Calculated properties

compound & space group & case & theory & remark & surface energy [J/m2] \\
\hline
TaPt & #129 & (1 1 0)-oriented surface, 14.2 Å thin film & WC & doubtful: it includes the strain energy of another functional's geometry & 2.22 \\
Rb$_{2}$SrSnTe$_{4}$ & #121 & (0 0 1)-oriented surface, 11.9 Å thin film & rev-vdW-DF2 & doubtful: it includes the strain energy of another functional's geometry & 0.54 \\
CuInSTe & #9 & (0 1 0)-oriented surface, 12.4 Å thin film & HSE & - & 0.34 \\
orthorhombic PtSi & #62 & (1 1 0)-oriented surface, 6.1 Å thin film & r²SCAN & - & 1.55 \\
Mg$_{2}$ZnS$_{2}$Se & #36 & (1 0 0)-oriented surface, 11.9 Å thin film & GGA-PBEsol & - & 0.58 \\
GdZnSn2 & P4/nmm & (101) surface, 11.9 Å film & r²SCAN & doubtful: it includes the strain energy of another functional's geometry & 0.88 \\
BaSr2Ca4 & P3m1 & (11-20) surface, 6.0 Å film & GGA-PBEsol & - & 0.47 \\
Y2Sb & P4/nmm & (100) surface, 11.0 Å film & PET-MAD-S 1.6 (machine-learned potential) & - & 1.02 \\
Cu$_{5}$GaAl$_{2}$ & #139 & (1 0 0)-oriented surface, 6.3 Å thin film & PET-OMAD-S (machine-learned potential) & - & 1.05 \\
Mn2FeB2 & P4/mbm & (101) surface, 5.1 Å film & BEEF-vdW & doubtful: it includes the strain energy of another functional's geometry & 3.13 \\
SrCa$_{2}$Te$_{3}$ & #164 & (11$\bar{2}$0)-oriented surface, 13.6 Å thin film & PET-OMAD-S (machine-learned potential) & - & 0.62 \\
Mg2PdAu6 & C2/m & (010) surface, 3.9 Å film & HSE & doubtful: it includes the strain energy of another functional's geometry & 1.13 \\
NaO$_{2}$Br & #14 & (0 1 0)-oriented surface, 11.3 Å thin film & r²SCAN & - & 0.20 \\
W$_{2}$IrRh & #123 & (1 1 0)-oriented surface, 7.7 Å thin film & HSE & doubtful: it includes the strain energy of another functional's geometry & 3.66 \\
Mn$_{2}$FeAl$_{3}$ & #123 & (1 0 1)-oriented surface, 5.4 Å thin film & r²SCAN & doubtful: it includes the strain energy of another functional's geometry & 1.75 \\
SiGeO$_{4}$ & #65 & (0 1 0)-oriented surface, 9.2 Å thin film & GGA-PBEsol & - & 1.24 \\
MgRh$_{2}$Si & #63 & (0 0 1)-oriented surface, 10.5 Å thin film & GGA-PBEsol & - & 2.18 \\
DyFe4Si2(100) slab & P4_2/mnm & film 7.0 angstroms in thickness & SevenNet-0 (machine-learned potential) & - & 1.78 \\
Ca$_{4}$ZnO$_{5}$ & #79 & (1 1 0)-oriented surface, 10.4 Å thin film & r2SCAN+rVV10 & - & 1.48 \\
NpSb$_{2}$ & #64 & (1 1 0)-oriented surface, 8.6 Å thin film & SevenNet-l3i5 (machine-learned potential) & - & 0.45 \\
Sc3PtGa2Al3 & P-62m & (10-10) surface, 17.3 Å film & HSE12 & doubtful: it includes the strain energy of another functional's geometry & 1.83 \\
Pt$_{2}$Cu & #139 & (0 0 1)-oriented surface, 22.3 Å thin film & HSE & doubtful: it includes the strain energy of another functional's geometry & 1.97 \\
CsBH$_{4}$ & #216 & (0 0 1)-oriented surface, 14.4 Å thin film & LDA & - & 0.15 \\
VPd$_{2}$Ag & #123 & (1 1 0)-oriented surface, 5.9 Å thin film & r²SCAN & - & 1.67 \\